Calculated properties

Calculations on Cu8Se [I4/mmm] with PBEsol yield a ΔEf of 0.04 eV per atom.
Calculations on Sr2Cu [I4/mmm] with rev-vdW-DF2 (remark: doubtful: it includes the strain energy of another functional's geometry) yield a ΔEf of -0.01 eV per atom.
With optPBE-vdW, we obtain for WOBr2I2 [C2/m] a ΔEf of -1.08 eV per atom.
With SevenNet-0 (machine-learned potential), we obtain for Ta3Ir5 [Pbam] a ΔEf of -0.67 eV per atom.
Calculations on TaV3Fe4P4 [Pm] with rSCAN (remark: doubtful: it includes the strain energy of another functional's geometry) yield a ΔEf of -0.74 eV per atom.
With r2SCAN, we obtain for V5InB2 [Immm] a ΔEf of -0.24 eV per atom.
With PET-OMat-S (machine-learned potential), we obtain for Nb2W2CN3 [P3m1] a ΔEf of -0.66 eV per atom.
Calculations on La2MnAuN [P4/mmm] with r2SCAN yield a ΔEf of -0.91 eV per atom.
With SevenNet-l3i5 (machine-learned potential), we obtain for C40 CrSi2 a ΔEf of -0.39 eV per atom. In experiments on CrSi2 (P6222), the formation enthalpy is -23.1 kcal/mol (298 K).
With SevenNet-l3i5 (machine-learned potential), we obtain for Ba2BiI [R-3m] (remark: doubtful: it relaxed to a cell whose proportions differ from the given one's by over 8%) a ΔEf of -1.37 eV per atom.
With r²SCAN+D3(BJ)-ATM, we obtain for Cu2Al [P-3m1] a ΔEf of -0.22 eV per atom. Experiment gives Cu2Al (γ) a formation enthalpy of -68.9 kJ/mol.
With PBEsol, we obtain for Ti2NbC [C2/m] a ΔEf of -0.47 eV per atom.
With r2SCAN, we obtain for ScGeTe3 [P21/m] (remark: doubtful: it includes the strain energy of another functional's geometry) a ΔEf of -0.68 eV per atom.
With r²SCAN+D3(BJ), we obtain for Au4Ag3Sn2 [C2/m] (remark: doubtful: it includes the strain energy of another functional's geometry) a ΔEf of -0.06 eV per atom.
With SevenNet-0 (machine-learned potential), we obtain for La3Al4Sn2 [C2/m] a ΔEf of -0.60 eV per atom.
Calculations on Heusler ScPd2Pb with HSE06 (remark: doubtful: it includes the strain energy of another functional's geometry) yield a ΔEf of -0.87 eV per atom.
Calculations on CuAlSTe [Cc] with rSCAN (remark: doubtful: it includes the strain energy of another functional's geometry) yield a ΔEf of -0.67 eV per atom.
With r2SCAN, we obtain for Hf2Ti2Ni4SiGe3 [Cm] a ΔEf of -0.79 eV per atom.
Calculations on MgPtPdAl [F-43m] with mBEEF (remark: doubtful: it includes the strain energy of another functional's geometry) yield a ΔEf of -1.05 eV per atom.
Calculations on BaAlSiF [P4/nmm] with r²SCAN+SOC (remark: doubtful: it includes the strain energy of another functional's geometry) yield a ΔEf of -1.82 eV per atom.
With PBEsol, we obtain for Hf2Zr4CoIn2 [Amm2] a ΔEf of -0.27 eV per atom.
Calculations on MoCrAs4 [Cm] with PET-OMat-S (machine-learned potential) yield a ΔEf of -0.18 eV per atom.
Calculations on Bi3TeSe3 [P21/m] with PBEsol yield a ΔEf of -0.24 eV per atom.
With r2SCAN, we obtain for Nb2Sn3S10 [C2/m] (remark: doubtful: it includes the strain energy of another functional's geometry) a ΔEf of -0.74 eV per atom.
With r²SCAN+D3(BJ), we obtain for HfZrTi2S8 [C2/m] a ΔEf of -1.72 eV per atom.
Calculations on Pd3Cu [Pm-3m] with PET-OMAD-S (machine-learned potential) yield a ΔEf of -0.05 eV per atom.
Calculations on Ni6Cu5Al [Immm] with r²SCAN+rVV10 yield a ΔEf of -0.07 eV per atom.
With PET-OMAD-S (machine-learned potential), we obtain for MgZr3 [Pmmn] a ΔEf of 0.02 eV per atom.
With PET-OMat-S (machine-learned potential), we obtain for Ce2Ni2Al3Si5 [Cm] a ΔEf of -0.52 eV per atom.
Calculations on BePbSb2 [I-42d] with PET-OMAD-S (machine-learned potential) yield a ΔEf of 0.14 eV per atom.
Calculations on Zr4Se3S [I4mm] with SOGGA yield a ΔEf of -1.39 eV per atom.
Calculations on MgPbSSe [P-6m2] with SCAN+rVV10 (remark: doubtful: it includes the strain energy of another functional's geometry) yield a ΔEf of -0.99 eV per atom.